First-principles data

Formula, Symmetry, System, Method, Remark, Result
Au8Sn, "I4/mmm, tetragonal", -, LDA, -, density of states within about 0.4 eV of the Fermi level 0.338 states/eV per atom
Hf4ZnInC2, "P-6m2, hexagonal", "neutral zinc antisite on the hafnium site (Zn_{Hf}) (site 1 of 2), 32-atom cell", BEEF-vdW, -, density of states within about 0.4 eV of the Fermi level 0.513 states/eV per atom
Nb7C3N4, "P-6m2, hexagonal", -, optB86b-vdW, -, density of states within about 0.4 eV of the Fermi level 0.472 states/eV per atom
MoAlB4, Immm, "F substituting for B, 1 in 16", r2SCAN, -, density of states within about 0.4 eV of the Fermi level 0.245 states/eV per atom
Sc2AgSi2, "P4/mbm, tetragonal", "neutral scandium antisite on the silver site (Sc_{Ag}), 30-atom cell", r2SCAN+SOC, -, density of states within about 0.4 eV of the Fermi level 0.457 states/eV per atom
purple plague (AuAl2), "Fm-3m, cubic", "hafnium incorporated on the gold sublattice (Hf_{Au}), 6.25% Hf", HSE06, "doubtful: the k-mesh, or the interpolation on it, may be too coarse", density of states within about 0.4 eV of the Fermi level 0.262 states/eV per atom
Zr3Ni4Si4, "Immm, orthorhombic", "neutral silicon interstitial (Si_{i}), 33-atom cell", LDA, -, density of states within about 0.4 eV of the Fermi level 0.446 states/eV per atom
SrCu3O4, "Pm-3n, cubic", "gallium incorporated on the copper sublattice (Ga_{Cu}), 1 in 12", vdW-DF-cx, -, density of states within about 0.4 eV of the Fermi level 0.388 states/eV per atom
Ca8BiSb5, "I-4, tetragonal", "indium incorporated on the antimony sublattice (In_{Sb}) (site 1 of 2), 1 in 10", AM05, -, density of states within about 0.4 eV of the Fermi level 0.341 states/eV per atom
Ta2CoAl3, P63/mmc, -, PBEsol, -, density of states within about 0.4 eV of the Fermi level 0.684 states/eV per atom; shear modulus (Hill average) 119.5 GPa; Young's modulus (Hill average) 294.5 GPa; elastic constant C11 333.2 GPa; elastic constant C12 92.13 GPa; elastic constant C13 116.6 GPa
Ba3CaRu2O9, P-3m1, -, HSE06, -, density of states within about 0.4 eV of the Fermi level 0.407 states/eV per atom
ordered PdGa0.25Al0.75, "R3, rhombohedral", "neutral nitrogen at an interstitial site (N_{i}), 32-atom cell", HSE06, -, density of states within about 0.4 eV of the Fermi level 0.185 states/eV per atom